First-principles data

| compound | space group | method | result |
|---|---|---|---|
| EuFe2As2 (europium iron arsenide) | No. 139 | r²SCAN | mean linear thermal expansion (1000 K) 14.4 ppm/K |
| D03-ordered triiron aluminide | - | PBEsol | electron phonon coupling lambda (carriers by spin, minority) 0.39; transport electron phonon coupling (carriers by spin, minority) 0.40 |